First-principles data

## a-SiO2 (4.1 OH/nm²), reaction C4H12NSi* + NH3 → C4H14N2Si + H* at a full inhibitor layer of bis(dimethylamino)dimethylsilane (bound by SiMe2(NMe2)2 + H* → SiC4H12N* + C2H7N; 2.1 per nm²), 1.45 nm² cell, gas at 10 Pa
transition-state theory on rev-vdW-DF2//r2SCAN+rVV10 results
remark: r2SCAN+rVV10 missed its lab check on layers' densities and losses; one patch of a glass that a learned potential made; the loss may only thin the layer; the slab has a lower form
log10 of the net turnover frequency in s⁻¹ at 150 °C, neglecting competing reactions: -9.7
log10 of the net turnover frequency in s⁻¹ at 250 °C, neglecting competing reactions: -7.9
log10 of the net turnover frequency in s⁻¹ at 350 °C, neglecting competing reactions: -6.6
log10 of the net turnover frequency in s⁻¹ at 450 °C, neglecting competing reactions: -5.6